Crystal; Symmetry; Case; Theory; Remark; Surface energy [J/m2]
(331) ordered In0.75Al0.25P surface; P-43m, No. 215; -; DFT-r2SCAN; may be polar; 0.99
(112) ZrCuSn surface; Pnma, No. 62; -; r2SCAN+rVV10; -; 1.69
Y5Ag2Bi; I4/mcm; (100) surface; r2SCAN+rVV10; -; 1.20
LiLa(CO3)2; C2/c; (10-1) surface; r2SCAN+rVV10; -; 0.62